{"formula": "Zn3Al2Te6", "sg": "R3", "case": "neutral Te vacancy (site 3 of 4), 33-atom cell, from the pure elements", "xc": "r2SCAN", "defect formation enthalpy ΔHf [eV]": 2.89}
{"formula": "Zn₂PdMg₄", "sg": "R3̄m", "xc": "BEEF-vdW", "mean density of states in a window of roughly ±0.2 eV centred on EF [states/eV per atom]": 0.323}
{"formula": "Tl₅F₃Br₂", "sg": "C2/m", "xc": "PBEsol", "E_form [eV per atom]": -1.32}
{"formula": "Ti4MnAu3", "sg": "P4/mmm", "xc": "PET-OMat-S (machine-learned potential)", "C44 [GPa]": 56.74, "Hill-averaged Poisson ratio": 0.360}
{"formula": "HfTa3N6", "sg": "P21/m", "xc": "HSE06", "mean density of states in a window of roughly ±0.4 eV centred on EF [states/eV per atom]": 0.174}
{"formula": "YZrPSe", "sg": "R3m", "case": "neutral Se interstitial, 28-atom cell", "xc": "BLYP", "mean density of states in a window of roughly ±0.4 eV centred on EF [states/eV per atom]": 0.368}
{"formula": "MoWS₂Se₂", "sg": "Pmc2₁", "case": "freestanding sheet, 2 layers", "xc": "vdW-DF3-opt2", "direction-averaged hole mass mh (harmonic mean) [m_e]": 1.246}
{"formula": "In2SeS", "sg": "P63mc", "case": "sheet, 1 layer", "xc": "PBEsol+D3(BJ)", "remark": "doubtful", "ionisation energy [eV]": 6.26}
{"formula": "In₂PdPt₂Zr₃Mg", "sg": "Cm", "case": "neutral zirconium vacancy (13-fold site), 27-atom cell, from the pure elements", "xc": "r²SCAN+SOC", "remark": "doubtful: it includes the strain energy of another functional's geometry", "defect formation enthalpy ΔHf [eV]": 2.75}
{"formula": "La2InGe", "sg": "Amm2", "case": "(010) surface, 4.6 Å film", "xc": "r2SCAN", "mean nearest-neighbour distance [Å]": 2.919, "slab thickness d between the centres of the outermost atoms [Å]": 2.904, "minimum nearest-neighbour distance [Å]": 2.797}
{"formula": "BaIn2Te4", "sg": "I422", "case": "neutral Te-on-In antisite, 28-atom cell, from the pure elements", "xc": "HSE06", "defect formation enthalpy ΔHf [eV]": 2.86}
{"formula": "Al₄FeMn₃", "sg": "P4/mmm", "case": "neutral manganese vacancy (next to 8 Al and 6 Mn), 32-atom cell", "xc": "PBEsol", "mean density of states in a window of roughly ±0.4 eV centred on EF [states/eV per atom]": 0.858, "spin polarisation near the Fermi level [%]": -41.47, "total spin moment per cell [μ_B]": 23.38, "max. atomic spin moment ms [μ_B]": 2.224}
{"formula": "Y₆As₃TeS₂", "sg": "C2/m", "case": "neutral arsenic vacancy (site 1 of 2), 36-atom cell", "xc": "LDA", "mean density of states in a window of roughly ±0.4 eV centred on EF [states/eV per atom]": 0.395}
{"formula": "(010) TlLi₂Cl₃ surface", "sg": "Immm", "case": "10.2 Å film", "xc": "mBEEF", "remark": "doubtful: it includes the strain energy of another functional's geometry", "specific surface energy [J/m^2]": 0.12}
{"formula": "(110) Al₃Ag surface", "sg": "P4/nmm", "case": "4.1 Å film", "xc": "HSE06", "E_vac − EF [eV]": 4.46}
{"formula": "(010) Ag₃TeSe₄ surface", "sg": "Pmn2₁", "case": "14.5 Å film", "xc": "HSE06", "computed band-gap energy [eV]": 0.00}
{"formula": "(101) Al₂BaSi₂ surface", "sg": "I4/mmm", "case": "4.0 Å film", "xc": "LDA", "mean density of states in a window of roughly ±0.2 eV centred on EF [states/eV per atom]": 0.473}
{"formula": "Sc₃MgS", "sg": "Pm3̄m", "case": "selenium-on-sulfur substitution, 12.5% Se", "xc": "v2-sregTM", "mean density of states in a window of roughly ±0.4 eV centred on EF [states/eV per atom]": 0.871}
{"formula": "(100) marcasite-type nickel diselenide surface", "case": "7.3 Å film", "xc": "MS-PBEl", "mean density of states in a window of roughly ±0.2 eV centred on EF [states/eV per atom]": 0.830}
{"formula": "cobalt phosphosulphide (CoPS)", "sg": "Pmn2₁", "case": "(010) slab, 8.7 Å film", "xc": "r2SCAN", "remark": "doubtful", "E_vac − EF [eV]": 5.22}
{"formula": "dititanium nitride (Ti₂N)", "sg": "P3̄1m", "case": "(101̄1) slab, 9.7 Å film", "xc": "r2SCAN", "mean density of states in a window of roughly ±0.2 eV centred on EF [states/eV per atom]": 0.841}
{"formula": "Ru₅Mo₂W", "sg": "Fmm2", "case": "neutral ruthenium antisite on the tungsten site, 32-atom cell", "xc": "HSE12s", "mean density of states in a window of roughly ±0.4 eV centred on EF [states/eV per atom]": 0.670}
{"formula": "Co₃RhLa₂As₄", "sg": "C222", "case": "ruthenium-on-cobalt substitution (5-fold site), 1 in 9", "xc": "PBEsol+DMFT", "largest local d moment surviving at long times in the paramagnet [μ_B]": 0.640, "largest instantaneous d-shell magnetic moment [μ_B]": 1.530}
{"formula": "Cs2HfF4Cl2", "sg": "C2/m", "case": "Te substituting for Cl, 1 in 8", "xc": "r2SCAN", "total spin moment per cell [μ_B]": 1, "max. atomic spin moment ms [μ_B]": 0.605}